Computed values

| compound | system | theory | Ba-F distance [Å] | shortest barium–water bond length [Å] | longest Ba–OH2 bond length [Å] | Ba–O distance to the hydroxido ligand [Å] |
|---|---|---|---|---|---|---|
| aqueous [BaF(OH)(H2O)4] | roughly pentagonal pyramidal, singlet | B3LYP-D4/C-PCM with no outer waters | 2.442 | 2.774 | 2.871 | 2.776 |